Simulation summary

Formula  Space group  Case  Theory  Theoretical VBM–CBM gap [eV]
HfN2Zn  #156  at p = 15 GPa  AM05  2.24